When a substitutional lithium impurity at the copper site in Mo$_{6}$IrCu [#200] (1 of 4 replaced) is calculated with DFT (PBEsol), the energy of substitution is 0.61 eV. We ran SevenNet-0+D3(BJ) (machine-learned potential) on Se substituting for O (next to 1 Te) in gamma-TeO2 [P212121] (1 in 16) and found that its energy of substitution is 2.58 eV. When a substitutional hafnium impurity at the zirconium site (7-fold site) in Zr$_{5}$Ge$_{4}$ [#193] (1 of 20 replaced) is calculated with DFT (PBEsol), the mean density of states in a window of roughly ±0.4 eV centred on E$_{F}$ is 0.519 states/eV per atom. We ran Stillinger-Weber (force field) on CdHg$_{2}$Te$_{3}$ [#36] and found that its polycrystalline shear wave velocity is 1.482 km/s and its Debye temperature from elastic wave velocities is 153.1 K. When the (010) surface of Sc$_{3}$Mn$_{2}$PdGe$_{3}$ [#38] (22.5 Å thick film) is calculated with vdW-DF2 (remark: not the ground state), the calculated band gap E$_{g}$ is 0.00 eV. We ran rVV10 on SrInSn4 [Immm] (remark: doubtful: it includes the strain energy of another functional's geometry) and found that its formation energy is -0.24 eV/atom. We ran r2SCAN meta-GGA on Mg2Hf2Pt3 [R-3m] and found that its V/N is 18.9 Å^3/atom. When BaIrS$_{2}$ [#63] is calculated with vdW-DF-cx, the calculated band gap E$_{g}$ is 0.00 eV. When a substitutional arsenic impurity at the sulfur site (site 2 of 2) in Sc$_{3}$InS$_{6}$ [#146] (1 of 24 replaced) is calculated with DFT (PBEsol) (remark: doubtful), the calculated maximum bandgap in the neighbourhood of the Fermi energy is 0.564 eV. When a neutral silver-site vacancy (site 1 of 3) in Ag$_{5}$F$_{6}$ [#12] (Ag-rich limit, 33-atom supercell) is calculated with SOGGA (remark: doubtful: it includes the strain energy of another functional's geometry), the energy of formation is 0.37 eV. We ran DFT (PBEsol) on the (100) surface of ordered In$_{0.8}$Ga$_{0.2}$P$_{0.6}$As$_{0.4}$ [#44] (6.2 Å thick film) and found that its calculated band gap E$_{g}$ is 0.49 eV. When As substituting for Si in CaRh2GaSi [I4mm] (1 in 5) is calculated with r2SCAN meta-GGA, the energy of substitution is 0.05 eV. When Ni$_{4}$Co$_{8}$Pd$_{3}$Pt [#156] is calculated with EAM (force field), the modulus of rigidity (Hill average) is 57.53 GPa, the Young's modulus (Voigt–Reuss–Hill average) is 155.9 GPa, the elastic stiffness coefficient c$_{11}$ is 262.7 GPa, the elastic stiffness coefficient c$_{12}$ is 157.3 GPa, the elastic stiffness coefficient c$_{13}$ is 119.6 GPa and the elastic stiffness coefficient c$_{33}$ is 291.4 GPa. When the (111) surface of Cs2NpBr6 [Fm-3m] (19.0 Å film) is calculated with HISS, the net spin moment is 0.33 μB/atom. We ran r2SCAN meta-GGA on the (110) surface of Ge$_{2}$SbTe$_{4}$ [#12] (7.8 Å thick film) and found that its workfunction is 4.87 eV. We ran HSE12s on the (101) surface of Ti2Ni2Ga [P4/mbm] (9.6 Å film) and found that its calculated band gap E$_{g}$ is 0.00 eV. When SrSn$_{2}$Te$_{3}$ [#71] is calculated with BLYP, the m$_{e}$* is 0.14 m_0. When a neutral Cd vacancy (site 2 of 2) in Cd4Sn5GeO16 [P-1] (26-atom cell) is calculated with DFT (PBEsol), the net μ$_{spin}$ per cell is 2 μB and the largest single-site spin moment (m$_{max}$) is 0.419 μB. When the (100) surface of RuRh$_{2}$Pt$_{6}$ [#12] (8.2 Å thick film) is calculated with HSE06 hybrid DFT, the mean density of states in a window of roughly ±0.2 eV centred on E$_{F}$ is 1.111 states/eV per atom. When neutral antisite lithium on the cadmium sublattice in hexagonal LiCdBO$_{3}$ (supercell size: 36 atoms) is calculated with rev-vdW-DF2, the calculated maximum bandgap in the neighbourhood of the Fermi energy is 2.453 eV and the calculated HOMO-LUMO gap is 0.000 eV. We ran r2SCAN+D3(BJ) on the neutral fluorine interstitial in RbInP [#12] (vs. pure elements, 36 atoms/cell) and found that its energy of formation is -3.52 eV. We ran HSE06 hybrid DFT on Ca2C2At [C2/c] and found that its calculated band gap E$_{g}$ is 0.00 eV. We ran r2SCAN meta-GGA on SrRh$_{2}$SiAs [#107] and found that its mean density of states in a window of roughly ±0.2 eV centred on E$_{F}$ is 0.505 states/eV per atom. When the (110) surface of Ca$_{2}$PtAu [#123] (7.4 Å thick film) is calculated with r2SCAN+SOC, the workfunction is 3.13 eV.